tetragonal (P42/nmc) ZrO2 with Al on 6.25% of the cation sites, compensating vacancies on 1.56% of the O sites and uncompensated vacancies on 3.12% of the O sites, stress-free, one quasi-random Zr30Al2O61 cell
functional: r2SCAN
remark: the same calculation in r2SCAN+rVV10 missed its lab check
mean strain-clamped static permittivity, electronic plus ionic: 43.0
lowest eigenvalue of the clamped static dielectric tensor: 20.2
middle eigenvalue of the static dielectric tensor at fixed strain: 49.1
highest principal static relative permittivity at constant strain: 59.8

Zn-doped monoclinic ZrO₂ (P21/c) with Zn on 9.38% of cation sites and charge-compensating vacancies on 4.69% of O sites, relaxed lattice parameters and positions (zero stress), one Zr₂₉Zn₃O₆₁ SQS, no configurational averaging
functional: r2SCAN+rVV10
mean strain-clamped static permittivity, electronic plus ionic: 19.4
lowest eigenvalue of the clamped static dielectric tensor: 17.0
middle eigenvalue of the static dielectric tensor at fixed strain: 20.3
highest principal static relative permittivity at constant strain: 20.8

polar orthorhombic (Pca21) HfO₂ with Tb on 12.5% of the cation sites and compensating vacancies on 3.12% of the O sites, relaxed lattice parameters and positions (zero stress), one Hf₂₈Tb₄O₆₂ SQS, no configurational averaging
functional: PBEsol
mean strain-clamped static permittivity, electronic plus ionic: 23.6
static dielectric constant for E ∥ a (long axis), clamped cell: 20.5
ε_22^S (static): 24.0
κ along the polar axis c (static, fixed strain): 26.3

P42/nmc Hf₀.₅Zr₀.₅O₂ containing 6.25 cation% Ge and non-compensating O vacancies on 1.56% of the O sublattice, relaxed lattice parameters and positions (zero stress), one Hf₁₅Zr₁₅Ge₂O₆₃ SQS, no configurational averaging
functional: PBEsol
remark: the same calculation in r2SCAN+rVV10 missed its lab check; functionals disagree widely
mean strain-clamped static permittivity, electronic plus ionic: 48.3
lowest eigenvalue of the clamped static dielectric tensor: 21.4
middle eigenvalue of the static dielectric tensor at fixed strain: 47.4
highest principal static relative permittivity at constant strain: 76.1

Y-doped monoclinic Hf₀.₅Zr₀.₅O₂ (P21/c) with Y on 18.8% of cation sites and charge-compensating vacancies on 4.69% of O sites, relaxed lattice parameters and positions (zero stress), one Hf₁₃Zr₁₃Y₆O₆₁ SQS, no configurational averaging
functional: r2SCAN
mean strain-clamped static permittivity, electronic plus ionic: 18.0
lowest eigenvalue of the clamped static dielectric tensor: 15.9
middle eigenvalue of the static dielectric tensor at fixed strain: 18.5
highest principal static relative permittivity at constant strain: 19.5

t-HfO₂:Y (P42/nmc) with 6.25% Y on the cation sublattice and 1.56% charge-compensating V_O on the O sublattice, film constrained in plane to the (111) net of the polar phase, biaxially strained by +2%, own lowest-energy orientation, alloy modeled by one Hf₃₀Y₂O₆₃ SQS
functional: r2SCAN
remark: the same calculation in r2SCAN+rVV10 missed its lab check; the tetragonal cell is distorted, and is tetragonal only on average
mean strain-clamped static permittivity, electronic plus ionic: 28.4
out-of-plane static permittivity at fixed strain, fourfold axis about 55° from the film normal: 25.2
lowest eigenvalue of the clamped static dielectric tensor: 19.5
middle eigenvalue of the static dielectric tensor at fixed strain: 29.6
highest principal static relative permittivity at constant strain: 36.2

t-Hf₀.₅Zr₀.₅O₂:Sr (P42/nmc) with 6.25% Sr on the cation sublattice and 3.12% charge-compensating V_O on the O sublattice, film constrained in plane to the (001) net of the polar phase, biaxially strained by 0%, own lowest-energy orientation, alloy modeled by one Hf₁₅Zr₁₅Sr₂O₆₂ SQS
functional: PBEsol
remark: the same calculation in r2SCAN+rVV10 missed its lab check; the tetragonal cell is distorted, and is tetragonal only on average
mean strain-clamped static permittivity, electronic plus ionic: 31.3
static permittivity normal to the film at fixed strain, with its fourfold axis in the film's plane: 36.3
lowest eigenvalue of the clamped static dielectric tensor: 26.2
middle eigenvalue of the static dielectric tensor at fixed strain: 29.8
highest principal static relative permittivity at constant strain: 37.9

baddeleyite-type (P21/c) Hf₀.₅Zr₀.₅O₂ with 12.5% Nb substitution and 3.12% charge-compensating vacancies, both as a share of cation sites, relaxed lattice parameters and positions (zero stress), one Zr₁₄Hf₁₃Nb₄O₆₄ SQS, no configurational averaging
functional: r2SCAN+rVV10
mean strain-clamped static permittivity, electronic plus ionic: 19.7
lowest eigenvalue of the clamped static dielectric tensor: 16.2
middle eigenvalue of the static dielectric tensor at fixed strain: 20.7
highest principal static relative permittivity at constant strain: 22.2

polar orthorhombic (Pca21) Hf₀.₅Zr₀.₅O₂ with Be on 6.25% of the cation sites and compensating vacancies on 3.12% of the O sites, relaxed lattice parameters and positions (zero stress), one Hf₁₅Zr₁₅Be₂O₆₂ SQS, no configurational averaging
functional: LDA
mean strain-clamped static permittivity, electronic plus ionic: 23.4
static dielectric constant for E ∥ a (long axis), clamped cell: 19.6
ε_22^S (static): 24.0
κ along the polar axis c (static, fixed strain): 26.5

perovskite BaTiO₃ supercell of 8 formula units with 1 Ti replaced by Y and another 1 by Ta, lowest-energy ordering found, stress-free Cm structure, pseudocubic setting with a ≤ b ≤ c, clamped single-domain response at 0 K
functional: r2SCAN+rVV10 with PBEsol's Born charges and ε∞
remark: this method missed its lab check; the cell is polar, so this may be a frozen ferroelectric's response
mean static relative permittivity: 50.6
static dielectric constant ε_0 in the a direction: 63.9
static relative permittivity along the b axis: 63.9
c-axis static dielectric constant: 24.0

polar orthorhombic (Pca21) ZrO2 with Gd on 6.25% of the cation sites and compensating vacancies on 1.56% of the O sites, (111) film at +1% biaxial strain, one quasi-random Zr30Gd2O63 cell
functional: PBEsol
remark: not checked against measurements
mean strain-clamped static permittivity, electronic plus ionic: 29.4
through-thickness static dielectric constant at fixed strain: 28.3
average high-frequency dielectric constant ε_∞: 5.42
static dielectric constant for E ∥ a (long axis), clamped cell: 23.3
ε_22^S (static): 30.4
κ along the polar axis c (static, fixed strain): 34.5

t-Hf₀.₅Zr₀.₅O₂:Zn (P42/nmc) with 3.12% Zn on the cation sublattice and 1.56% charge-compensating V_O on the O sublattice, film constrained in plane to the (001) net of the polar phase, biaxially strained by +2%, own lowest-energy orientation, alloy modeled by one Zr₁₆Hf₁₅ZnO₆₃ SQS
functional: r2SCAN
remark: the same calculation in r2SCAN+rVV10 missed its lab check; the tetragonal cell is distorted, and is tetragonal only on average; linear only in small fields; functionals disagree widely
mean strain-clamped static permittivity, electronic plus ionic: 37.2
static permittivity normal to the film at fixed strain, with its fourfold axis in the film's plane: 39.7
lowest eigenvalue of the clamped static dielectric tensor: 18.3
middle eigenvalue of the static dielectric tensor at fixed strain: 39.4
highest principal static relative permittivity at constant strain: 53.8